{"formula": "Cu3Pt (311)", "sg": "Pm-3m", "case": "thickness t = 6.6 Å", "xc": "vdW-DF3-opt2", "workfunction [eV]": 5.1}
{"formula": "Mn3TaTi2 (101)", "sg": "P4/mmm", "case": "thickness t = 11.3 Å", "xc": "TASK", "remark": "doubtful", "workfunction [eV]": 3.3}
{"formula": "PtPd4Cu4", "sg": "I4/mmm", "case": "(001) surface, 3.7 Å film", "xc": "DFT-HSE06", "workfunction [eV]": 4.8}
{"formula": "AlCTi2 (11-20)", "sg": "R3m", "case": "thickness t = 6.1 Å", "xc": "DFT-PBEsol", "workfunction [eV]": 3.2}
{"formula": "Au5GaSr (100)", "sg": "I-4m2", "case": "thickness t = 10.7 Å", "xc": "DFT-PBEsol", "workfunction [eV]": 4.7}
{"formula": "IrMgZn (110)", "sg": "I4mm", "case": "thickness t = 4.4 Å", "xc": "DFT-r2SCAN", "workfunction [eV]": 4.1}
{"formula": "Ga2Pt2Rh (0001)", "sg": "P-3m1", "case": "thickness t = 10.4 Å", "xc": "DFT-r2SCAN", "remark": "doubtful", "workfunction [eV]": 4.9}
{"formula": "CsPo (11-20)", "sg": "P6_3/mmc", "case": "thickness t = 6.2 Å", "xc": "PBEsol+D3", "remark": "doubtful", "workfunction [eV]": 1.6}
{"formula": "CuSiY (11-20)", "sg": "P-6m2", "case": "thickness t = 8.1 Å", "xc": "r2SCAN+SOC", "workfunction [eV]": 3.9}
{"formula": "CuPbY", "case": "slab model of the (10-10) surface, roughly 8 Å in thickness, outermost Cu sites occupied by Ni", "xc": "DFT-HSE06", "workfunction [eV]": 4.6}
{"formula": "Al3Co2Zn (101)", "sg": "P4/mmm", "case": "thickness t = 5.5 Å", "xc": "DFT-HSE06", "remark": "doubtful", "workfunction [eV]": 4.1}
{"formula": "CuO2Sr", "case": "slab model of the (100) surface, roughly 9 Å in thickness, outermost Cu sites occupied by Co", "xc": "DFT-PBEsol", "workfunction [eV]": 2.9}
{"formula": "NiRh4Zn (010)", "sg": "C2/m", "case": "thickness t = 11.8 Å", "xc": "DFT-PBEsol", "workfunction [eV]": 4.4}
{"formula": "PdTiZn2 (110)", "sg": "F-43m", "case": "thickness t = 10.8 Å", "xc": "optB88-vdW", "workfunction [eV]": 4.5}
{"formula": "PdAuBi6", "sg": "R-3", "case": "(11-20) surface, 10.5 Å film", "xc": "HISS", "workfunction [eV]": 4.2}
{"formula": "Hf4O", "case": "slab model of the (010) surface, roughly 14 Å in thickness, outermost Hf sites occupied by Ti", "xc": "DFT-HSE06", "remark": "doubtful", "workfunction [eV]": 3.0}
{"formula": "Ga2Ir2Ta2Zr (10-11)", "sg": "R-3m", "case": "thickness t = 7.4 Å", "xc": "DFT-r2SCAN", "workfunction [eV]": 4.6}
{"formula": "CoIr2Ru (110)", "sg": "P4/mmm", "case": "thickness t = 3.8 Å", "xc": "DFT-PBEsol", "workfunction [eV]": 5.4}
{"formula": "CaYS2", "case": "(110) film, about 11 Å thick ({100} on the underlying cubic axes), with Cd for the outermost Ca", "xc": "SOGGA", "remark": "doubtful", "workfunction [eV]": 3.0}
{"formula": "RhSbV (110)", "sg": "F-43m", "case": "thickness t = 10.6 Å", "xc": "DFT-PBEsol", "workfunction [eV]": 4.5}
{"formula": "LaRhGe2", "sg": "Cmcm", "case": "(001) surface, 6.5 Å film", "xc": "DFT-HSE06", "workfunction [eV]": 4.0}
{"formula": "CoRu2 (11-20)", "sg": "P-6m2", "case": "thickness t = 7.9 Å", "xc": "HSEsol", "workfunction [eV]": 4.3}
{"formula": "FeSc4Zn3 (110)", "sg": "P4/mmm", "case": "thickness t = 4.5 Å", "xc": "DFT-r2SCAN", "workfunction [eV]": 3.4}
{"formula": "Pt3V2 (110)", "sg": "I4/mmm", "case": "thickness t = 5.7 Å", "xc": "r2SCAN+SOC", "workfunction [eV]": 5.0}